Computed values

At the DFT-PBE level, cubic BiAlO3 (external pressure of 10 GPa) (remark: doubtful) shows a hole mass (harmonic mean over directions) of 1.218 m_e.
At the vdW-DF2 level, 1T-HfSe2 (space group P-3m1) (under biaxial strain of +1% in the (0001) plane, other dimensions fixed) shows a hole mass (harmonic mean over directions) of 0.641 m_e, an energy relative to the unstrained cell of 2.171 meV/atom and a mean in-plane stress, positive in tension of 1.228 GPa.
According to r2SCAN+rVV10, Ti2ThO6 (space group C2/c) (-0.5% strain applied along the [010] axis) has a hole mass (harmonic mean over directions) of 2.383 m_e.
According to PBE+D2, In2PI (space group P-6m2) has a hole mass (harmonic mean over directions) of 5.072 m_e.
At the DFT-PBEsol level, Ga2AlYN4 (space group I-4) shows a hole mass (harmonic mean over directions) of 1.734 m_e.
At the DFT-PBE level, PbLa2S4 (space group I-42d) (-1.5% strain applied along the [110] axis) shows a hole mass (harmonic mean over directions) of 0.995 m_e, an energy relative to the unstrained cell of 0.916 meV/atom and a uniaxial stress, positive in tension of -0.796 GPa.
At the DFT-r2SCAN level, SnCdMgGeO6 (space group R3) (uniaxial [1-100] strain of +2%, laterally clamped) shows a hole mass (harmonic mean over directions) of 1.979 m_e.
According to DFT-r2SCAN, Hf2LaNaO6 (space group I-42m) (under biaxial strain of -1% in the (110) plane) has a hole mass (harmonic mean over directions) of 1.180 m_e and a mean in-plane stress, positive in tension of -4.154 GPa.
According to DFT-PBE, soda niter (NaNO3) (+0.5% strain applied along the [11-20] axis) (remark: doubtful) has a hole mass (harmonic mean over directions) of 7.045 m_e.
At the DFT (LDA) level, ordered InSe0.5S0.5 (space group P-3m1) shows a hole mass (harmonic mean over directions) of 0.121 m_e, a shear modulus (Hill average) of 16.25 GPa, a Young's modulus (Hill average) of 41.70 GPa, an elastic constant C11 of 76.37 GPa and an elastic constant C12 of 25.83 GPa.
According to LDA (VWN), cubic PbCsCl3 has a hole mass (harmonic mean over directions) of 0.175 m_e.
At the DFT (LDA) level, ScGe2SbTe5 (space group P3m1) (remark: doubtful: the gap is so narrow that the bands may be inverted) shows a hole mass (harmonic mean over directions) of 0.081 m_e.
At the GLLB-SC level, ordered Sn0.1Si0.4Ge0.5 (space group I-4) (+1.6% strain applied along the [001] axis) shows a hole mass (harmonic mean over directions) of 0.141 m_e.
At the GLLB-SC level, GeSiN2O (space group Cc) (+1% strain applied along the [010] axis) (remark: doubtful) shows a hole mass (harmonic mean over directions) of 5.241 m_e.
At the DFT-PBEsol level, GeTi2O6 (space group C222) (remark: doubtful) shows a hole mass (harmonic mean over directions) of 2.286 m_e.
According to rev-vdW-DF2, MoWSSe3 (space group P3m1) (+1.5% shear deformation between [1-100] and [11-20]) has a hole mass (harmonic mean over directions) of 0.923 m_e, an energy relative to the unstrained cell of 1.062 meV/atom and a shear stress of 1.145 GPa.
At the DFT-PBE level, CdBa3P2O (space group P4/mmm) shows a hole mass (harmonic mean over directions) of 0.327 m_e.
According to DFT (LDA), SrO (space group Fm-3m) (on the lattice of BaO) has a hole mass (harmonic mean over directions) of 0.838 m_e.
According to DFT-r2SCAN, SnZr2Ba3O9 (space group P4/mmm) (external pressure of 4 GPa) has a hole mass (harmonic mean over directions) of 1.326 m_e.
At the DFT-PBE level, Mo3CrO12 (space group Pm) shows a hole mass (harmonic mean over directions) of 1.838 m_e.
At the rev-vdW-DF2 level, Ge2SbAlSe5 (space group P3m1) (remark: doubtful: the gap is so narrow that the bands may be inverted) shows a hole mass (harmonic mean over directions) of 0.654 m_e.
At the DFT-r2SCAN level, ordered AlP0.4As0.6 (space group R3m) (under biaxial strain of -0.5% in the (0001) plane) shows a hole mass (harmonic mean over directions) of 0.319 m_e.
At the DFT (LDA) level, CaCO3 (space group Pnma) (under biaxial strain of +1.6% in the (001) plane) (remark: doubtful) shows a hole mass (harmonic mean over directions) of 2.593 m_e.
At the DFT-PBEsol level, Cu2CaO4 (space group I4_1/a) (under biaxial strain of -1.5% in the (001) plane) (remark: doubtful) shows a hole mass (harmonic mean over directions) of 4.014 m_e.
At the rSCAN level, CsCl-type KI shows a hole mass (harmonic mean over directions) of 0.836 m_e.
At the PBE+D3(BJ) level, B4SbP3 (space group P-43m) (under biaxial strain of +3% in the (110) plane, other dimensions fixed) shows a hole mass (harmonic mean over directions) of 0.292 m_e.
According to mBJ, ZnCdGeO4 (space group Imma) (under biaxial strain of +1.5% in the (010) plane) (remark: doubtful) has a hole mass (harmonic mean over directions) of 3.323 m_e.
According to revTPSS, Na2TaNbO6 (space group P4/mmm) (remark: doubtful) has a hole mass (harmonic mean over directions) of 1.652 m_e.
At the DFT-PBE level, Sc2InAl3N6 (space group C2/m) shows a hole mass (harmonic mean over directions) of 0.456 m_e.
At the DFT-PBE level, YRbF4 (space group R-3m) (remark: doubtful) shows a hole mass (harmonic mean over directions) of 5.061 m_e.
According to DFT-r2SCAN, Ga3AlAs4 (space group R3m) has a hole mass (harmonic mean over directions) of 0.148 m_e.
At the DFT-r2SCAN level, InKAg2F6 (space group Fm-3m) (remark: doubtful) shows a hole mass (harmonic mean over directions) of 4.543 m_e.